Simulation summary

With LDA, we obtain for InGaSSe (P3m1, trigonal) an average volume per atom of 24.0 Å3/atom.

Calculations on Rb2BiSbO4 (C2, monoclinic) with MACE-MPA-0 (machine-learned potential) yield a speed of sound (shear waves, polycrystal) of 1.582 km s⁻¹ and a ΘD (elastic) of 184.9 K.